According to HSE06, interstitial O near the interface of SiO2 on Si0.75Ge0.25(001) strained to Si (0.8 Å into the Si0.75Ge0.25 from interface 2, 2 Si neighbours at charge 0, 2 Si at charge -2) (remark: one site in one model; its rebonding leaves an atom further out short of a bond) has a total spin magnetisation in charge state -1 of 1 Bohr magnetons, a shortest interatomic distance from the O atom to a bonded neighbour, Si, charge state -1 of 1.648 Å, a net atomic charge on the O atom from IAO population analysis, charge state -1 of -0.94 e and a largest atomic Hirshfeld spin population, on Si, charge state -1 of 0.47 Bohr magnetons.

According to HSE06, a Si dangling bond (backed by two C and one N) with added OH near the interface of nitrided SiO2 on 4H-SiC(11-20) (d = 0.7 Å into 4H-SiC from interface 2) (remark: one site in one model; its depth differs with its charge) has a total spin magnetisation in charge state 0 of 0.00 Bohr magnetons.